LAK predicts that Ag2AuSn (space group F-43m) has a formation energy of 0.05 eV per atom. PBE predicts that La2Ag5Al (space group R-3m) has a formation energy of -0.24 eV per atom. PET-MAD-S 1.6 (machine-learned potential) gives InB7P8 (space group P-6m2) (remark: doubtful: it includes the strain energy of another functional's geometry) a formation energy of 0.20 eV per atom. SevenNet-l3i5 (machine-learned potential) predicts that Cs4InNbBr12 (space group R-3m) has a formation energy of -1.43 eV per atom. PBEsol+D3 predicts that SnSSe (space group Cm) (ordered, space group Cm, 50% unlike pairs) (remark: doubtful: it includes the strain energy of another functional's geometry) has a formation energy of -0.45 eV per atom. AM05 predicts that NaCuCl2 (space group P4/mmm) has a formation energy of -0.89 eV per atom. PBEsol predicts that Cu2ZnSnO4 (space group P-3m1) has a formation energy of -0.88 eV per atom. rVV10 gives BaPd2PAs (space group P4mm) a formation energy of -0.74 eV per atom.